Crystal  Space group  Method  Nearest neighbours (Ge–Cl) [Å]  Nearest neighbours (Ca–Cl) [Å]
CaGeCl4  C2, no. 5  r²SCAN+rVV10  2.43  2.73